{"formula": "niobium monoboride", "sg": "No. 62", "xc": "DFT (r2SCAN)", "interband imaginary permittivity ε″ at 0.5 eV": 48, "interband imaginary permittivity ε″ at 0.75 eV": 40, "interband imaginary permittivity ε″ at 1 eV": 36, "interband imaginary permittivity ε″ at 1.25 eV": 28, "interband imaginary permittivity ε″ at 1.5 eV": 26, "interband imaginary permittivity ε″ at 2 eV": 23}
{"formula": "ZnSn(SO4)2", "sg": "No. 148", "xc": "DFT (r2SCAN)", "volume [Å3/atom]": 11.8}
{"formula": "Cu2SnS3", "sg": "Imm2", "xc": "DFT (r2SCAN)", "real part of the dielectric function at 633 nm": 6.0, "Im(ε) at 633 nm": 5.1}
{"formula": "Rh-Al compound Rh8Al", "sg": "No. 139", "xc": "DFT (r2SCAN)", "average atomic basin volume of rhodium from Bader analysis [Å^3]": 14.8, "average atomic basin volume of aluminum from Bader analysis [Å^3]": 5.3}
{"formula": "Ti5Ga3", "sg": "P63/mcm", "xc": "DFT (r2SCAN)", "ρλ along the worst axis [×10⁻¹⁶ Ω m²]": 40.4, "degree of spin polarization of the current [%]": -18}
{"formula": "NaAg2ScBr6", "sg": "R3", "xc": "r²SCAN+rVV10", "average Na Bader charge [e]": 0.87, "average Ag Bader charge [e]": 0.54, "average Sc Bader charge [e]": 1.93, "average Br Bader charge [e]": -0.65}
{"formula": "bismuth zinc indium sulfide (BiZnInS4)", "sg": "No. 74", "xc": "DFT (r2SCAN)", "average atomic basin volume of bismuth from Bader analysis [Å^3]": 20.8, "average atomic basin volume of zinc from Bader analysis [Å^3]": 14.5, "average atomic basin volume of indium from Bader analysis [Å^3]": 15.4, "average atomic basin volume of sulfur from Bader analysis [Å^3]": 28.1}
{"formula": "iron gold chromium sulfide (FeAu2CrS4)", "sg": "No. 164", "xc": "DFT (r2SCAN)", "G-modulus [GPa]": 36.5, "modulus of elasticity in tension [GPa]": 96.8, "Poisson's ratio σ": 0.33, "ρ [g/cm^3]": 7.25, "incompressibility K [GPa]": 80.8, "Ranganathan–Ostoja-Starzewski anisotropy index": 2.4}
{"formula": "manganese platinum selenide (Mn2PtSe6)", "sg": "No. 12", "xc": "r²SCAN+rVV10", "density of states effective mass of holes [mₑ]": 2.2, "valence-band effective DOS at 300 K [per cm³]": 8e+19, "valence-band separation E_v1 − E_v2 within the VBM spin channel [eV]": 0.05}
{"formula": "Sr-Ag-Sn compound SrAg2Sn2", "sg": "No. 139", "xc": "DFT (r2SCAN)", "Sn-site V_zz [×10²¹ V/m²]": -12.8, "Sn-site field-gradient asymmetry parameter": 0.00}
{"formula": "zinc indium oxide (Zn3In2O6)", "sg": "No. 160", "observed": "Zn3In2O6 (lamellar, wurtzite-type ZnO slabs interspersed with InO3 lamella, R-3m): band gap 2.6 eV", "xc": "hybrid DFT (HSE06)", "calculated minimum direct band gap [eV]": 2.23, "calculated E_gap with SO coupling [eV]": 2.21}
{"formula": "Sr2NiSbO6", "sg": "No. 87", "xc": "r²SCAN+U", "Curie transition temperature [K]": 68, "T_ord (mean field) [K]": 84, "Curie–Weiss θ [K]": 84, "magnon bandwidth [meV]": 63, "spin-wave exchange stiffness D [meV Å²]": 231, "exchange stiffness coefficient [pJ/m]": 0.76}